Simulation summary

When Na2LiNpS4 (space group P2/m) is calculated with r2SCAN meta-GGA, the energy of formation is -1.52 eV per atom.
When C10H8N4O6V (space group P21) is calculated with r²SCAN+rVV10, the energy of formation is -0.53 eV per atom.
When HgBi<sub>2</sub> (space group #164) is calculated with r²SCAN+rVV10, the energy of formation is 0.06 eV per atom.
When CuMgP2O7 (space group P-1) is calculated with r2SCAN meta-GGA, the energy of formation is -2.28 eV per atom.